Calculated properties

Compound	Symmetry	Method	Result
Ti3Pt4Bi2Sb2	I-42m	DFT (r2SCAN)	average QTAIM atomic volume of Ti 11.0 Å3; average QTAIM atomic volume of Pt 26.4 Å3; average QTAIM atomic volume of Bi 28.4 Å3; average QTAIM atomic volume of Sb 24.0 Å3
cubic Ti₃Cu₂O	P4₁32	DFT (r2SCAN)	average QTAIM atomic volume of Ti 10.8 Å3; average QTAIM atomic volume of Cu 16.6 Å3; average QTAIM atomic volume of O 9.7 Å3
Ti2Ni2Sn	P42/mnm	DFT (r2SCAN)	average QTAIM atomic volume of Ti 10.3 Å3; average QTAIM atomic volume of Ni 15.6 Å3; average QTAIM atomic volume of Sn 21.5 Å3
rhombohedral RbSmTe₂	R-3m	r2SCAN+rVV10	average QTAIM atomic volume of Rb 29.7 Å3; average QTAIM atomic volume of Sm 20.3 Å3; average QTAIM atomic volume of Te 50.9 Å3
Zr2VMn3	R-3m	DFT (r2SCAN)	average QTAIM atomic volume of Zr 16.3 Å3; average QTAIM atomic volume of V 15.1 Å3; average QTAIM atomic volume of Mn 17.4 Å3
MnPt3O6	Cmmm	r2SCAN+U	average QTAIM atomic volume of Mn 10.1 Å3; average QTAIM atomic volume of Pt 14.4 Å3; average QTAIM atomic volume of O 10.2 Å3
tetragonal CuTaF₆	I4/m	DFT (r2SCAN)	average QTAIM atomic volume of Cu 12.0 Å3; average QTAIM atomic volume of Ta 8.9 Å3; average QTAIM atomic volume of F 15.9 Å3
orthorhombic CsAgCdO₂	Cmme	DFT (r2SCAN)	average QTAIM atomic volume of Cs 35.7 Å3; average QTAIM atomic volume of Ag 21.1 Å3; average QTAIM atomic volume of Cd 16.0 Å3; average QTAIM atomic volume of O 16.6 Å3